Simulation summary

RPBE run on Ni substituting for Al at the Σ9 (221)[1-10] symmetric tilt grain boundary in CsCl-type RuAl, one solute atom per 0.80 nm² (remark: not checked against measurements) finished: min E_seg vs. substitutional solute in bulk RuAl (E_seg < 0: segregation favored) = -0.22 eV